r²SCAN+rVV10 gives Mn substituting for Ru (Mn_Ru) (6-fold site) in Sc4Ru7Ge6 [Im-3m] (1 in 14) a substitutional energy of 0.40 eV.

PBEsol gives the (0001) surface of MnNi3 [R-3m] (4.0 Å film) a magnetization M of 1.38 Bohr magnetons per atom.

PBEsol gives a neutral Nb-on-Zn antisite (Nb_Zn) in Nb2Rh9Zn [P4/mmm] (48-atom cell) a density of electronic states g(E) within roughly 0.4 eV on either side of the Fermi level of 0.800 states/eV per atom.

r2SCAN predicts that Cu substituting for Cd (Cu_Cd) in ordered RbMg0.5Cd0.5F3 [Fm-3m] (1 in 4) has a net spin magnetic moment per cell of 1 μ_B and a maximum atom-resolved spin moment of 0.805 μ_B.

HSE06 gives S substituting for O (S_O) (site 8 of 9) in Ba2Ru7O18 [P-1] (1 in 18) (remark: doubtful) a net spin magnetic moment per cell of 2 μ_B and a maximum atom-resolved spin moment of 1.992 μ_B.

HSE06 gives Na substituting for Nb (Na_Nb) in NbS (niobium monosulfide) [P-3m1] (1 in 18) (remark: doubtful: it includes the strain energy of another functional's geometry) a substitutional energy of -0.24 eV.

BEEF-vdW gives the neutral As vacancy (V_As) (site 3 of 4) in In3Ga3As4Sb2 [Pm] (24-atom cell, from the pure elements) an E_f of 1.74 eV.

LDA predicts that Ta substituting for vanadium (Ta_V) (6-fold site) in V4C3Si [P6_3/mmc] (12.5% Ta) has a density of electronic states g(E) within roughly 0.4 eV on either side of the Fermi level of 0.615 states/eV per atom.

LDA predicts that Cd9Al2Zn13O24 [P31m] (middle pair) (remark: doubtful) has a net spin magnetic moment per cell of 0.000 μ_B.

r2SCAN gives a neutral Co-on-Si antisite in Sr2RhCoSi2 [P-4m2] (24-atom cell) a density of electronic states g(E) within roughly 0.4 eV on either side of the Fermi level of 0.584 states/eV per atom, a spin polarisation near the Fermi level of -11.17 % and a maximum atom-resolved spin moment of 2.071 μ_B.

r2SCAN gives TiAu9 [C2/m] an a-axis lattice constant of 9.146 Å, a unit-cell edge length b of 4.060 Å and a lattice constant c of 9.326 Å.

PBEsol predicts that S substituting for Se (S_Se) (site 1 of 2) in Pd5Se4 [P2_1/c] (1 in 16) has a substitutional energy of -0.10 eV.